Q: What does DFT-PBEsol give for hexagonal MnAl$_2$Pb in P6$_3$/mmc (remark: doubtful)?
A: The magnetic moment per atom is 0.0 μB/atom.

Task: estimate the WC result for tetragonal MnPd$_2$PtNi$_4$ in P4/mmm.
Answer: magnetic moment per atom 0.8 μB/atom

Task: estimate the SCAN result for rhombohedral RuAgF$_6$ in R-3 (remark: doubtful: the run may have ended in a false, metastable or unconverged electronic or spin state).
Answer: magnetic moment per atom 0.1 μB/atom

Task: estimate the DFT (r2SCAN) result for Ca2RuAg3O6 in C2/m.
Answer: magnetic moment per atom 0.3 μB/atom

Q: What does mTASK give for VMo2PtTe8 in P2/m (remark: doubtful)?
A: The magnetic moment per atom is 0.2 μB/atom.

Q: What does PBEsol+SOC give for cubic VO$_2$ in Fm-3m?
A: The magnetic moment per atom is 0.3 μB/atom.

Task: estimate the DFT (LDA) result for cubic Cr$_4$PdAlS$_8$ in F-43m (spins parallel).
Answer: magnetic moment per atom 0.8 μB/atom

Task: estimate the MGGAC result for trigonal Rb$_2$CuNiCl$_6$ in P-3m1 (+1% biaxial strain in the (0001) plane).
Answer: magnetic moment per atom 0.3 μB/atom

Q: What does LDA+U+SOC give for BaPrAlO4 in I4mm?
A: The magnetic moment per atom is 0.3 μB/atom.

Q: What does hybrid DFT (HSE06) give for Fr2CuF5 in P4/mmm?
A: The magnetic moment per atom is 0.2 μB/atom.

Task: estimate the DFT (r2SCAN) result for rhombohedral LiNi$_2$IO$_6$ in R3.
Answer: magnetic moment per atom 0.0 μB/atom

Q: What does DFT-PBEsol give for PuCoC2 in Amm2 (+2.25% biaxial strain in the (001) plane)?
A: The magnetic moment per atom is 1.2 μB/atom.